Computed values

At the HISS level, the (100) surface of NbNi2Al5 (space group I4/mmm) (5.9 Å film) (remark: doubtful: it includes the strain energy of another functional's geometry) shows a surface energy of 2.00 J/m^2.
At the PBEsol level, the (001) surface of ZrSnO4 (space group C2/c) (3.8 Å film) shows a surface energy of 0.91 J/m^2.